Mn substituting for Co in FeCoNiAl (F-43m) (1 in 8) was studied in HSE12s (remark: doubtful), where its net magnetic moment of the simulation cell (spin only) equals 44.89 Bohr magnetons.

CuIn2 (Fm-3m) was studied in PET-MAD-S 1.6 (machine-learned potential), where its speed of sound (longitudinal, polycrystalline) equals 3.613 km s⁻¹, its polycrystalline shear wave velocity equals 1.916 km s⁻¹ and its ΘD (elastic) equals 231.5 K.